DFT results

optB86b-vdW run on Ge2S5Sc2, hafnium-on-scandium substitution in a sheet, 25% Hf (remark: doubtful) finished: vacuum work function = 5.1 eV